DFT results

RbNbS₃ (space group Cmc2₁); an independent-particle absorption spectrum (r²SCAN+rVV10, shifted to HSE06's gap); photon energy at which absorption reaches 1 per μm: 1.79 eV; electronic permittivity by independent particles: 7.32; spread of the onset of absorption between polarisations: 0.57 eV; computed height of the onset of absorption above the band gap: 0.89 eV
KAlO2 (space group P41212), gap: HSE06, wavelength: 589, thickness: 500; r²SCAN+rVV10 with independent particles and HSE06's gap, where absorption reaches 1 per μm (remark: 1.07 eV above the gap); photon energy at which absorption reaches 1 per μm: 6.71 eV
Nb₂Ni₃S₈ (space group Pbam); an independent-particle absorption spectrum (r²SCAN, shifted to HSE06's gap) (remark: by direct transitions alone, 0.24 eV above the indirect gap); photon energy at which absorption reaches 1 per μm: 1.07 eV
Ba₃Sc₂O₅Te (space group P4/mmm); r²SCAN with independent particles and G0W0's gap, where absorption reaches 1 per μm; photon energy at which absorption reaches 1 per μm: 3.73 eV
K₂Cd₂Si₂O₇ (space group P-31m); r²SCAN with independent particles and HSE06's gap, where absorption reaches 1 per μm (remark: by direct transitions alone, 1.14 eV above the indirect gap); photon energy at which absorption reaches 1 per μm: 5.53 eV
ordered Mg₀.₇₅Zn₀.₂₅O (space group I4/mmm), gap: HSE06, wavelength: 589, thickness: 500; r²SCAN with independent particles and HSE06's gap, where absorption reaches 1 per μm (remark: by direct transitions alone, 1.07 eV above the indirect gap); photon energy at which absorption reaches 1 per μm: 5.47 eV
NaTiO(PO4) (space group Cc); r²SCAN+rVV10 with independent particles and HSE06's gap, where absorption reaches 1 per μm (remark: by direct transitions alone, 0.03 eV above the indirect gap); photon energy at which absorption reaches 1 per μm: 4.85 eV
chalcopyrite AgAlSe₂; r²SCAN+rVV10 with independent particles and r²SCAN+rVV10's gap, where absorption reaches 1 per μm; photon energy at which absorption reaches 1 per μm: 2.03 eV
La2(N2)(CN2) (space group R-3m); r²SCAN+rVV10 with independent particles and HSE06's gap, where absorption reaches 1 per μm (remark: by direct transitions alone, 0.73 eV above the indirect gap); photon energy at which absorption reaches 1 per μm: 2.49 eV
Sr₃YSbTe₃ (space group P4/mmm); r²SCAN+rVV10 with independent particles and HSE06's gap, where absorption reaches 1 per μm; photon energy at which absorption reaches 1 per μm: 0.72 eV
Ca2PdTiO6 (space group P21/m), gap: HSE06, wavelength: 589, thickness: 500; r²SCAN with independent particles and HSE06's gap, where absorption reaches 1 per μm (remark: 0.35 eV above the gap); photon energy at which absorption reaches 1 per μm: 2.17 eV
GeS2 (space group P42/nmc), gap: HSE06, wavelength: 589, thickness: 500; r²SCAN with independent particles and HSE06's gap, where absorption reaches 1 per μm (remark: by direct transitions alone, 0.39 eV above the indirect gap); photon energy at which absorption reaches 1 per μm: 2.64 eV
hexagonal InGaO₃ (space group P6₃/mmc); r²SCAN+rVV10 with independent particles and HSE06's gap, where absorption reaches 1 per μm (remark: by direct transitions alone, 0.26 eV above the indirect gap); photon energy at which absorption reaches 1 per μm: 3.61 eV
CaAsS₃ (space group P2₁/c); r²SCAN with independent particles and HSE06's gap, where absorption reaches 1 per μm (remark: by direct transitions alone, 0.13 eV above the indirect gap); photon energy at which absorption reaches 1 per μm: 3.32 eV
MgIn₂S₄ (space group P-3m1); r²SCAN with independent particles and r²SCAN's gap, where absorption reaches 1 per μm; photon energy at which absorption reaches 1 per μm: 2.07 eV
Rb₂SeBr₄ (space group P4/mmm); r²SCAN+rVV10 with independent particles and HSE06's gap, where absorption reaches 1 per μm (remark: by direct transitions alone, 1.48 eV above the indirect gap); photon energy at which absorption reaches 1 per μm: 3.93 eV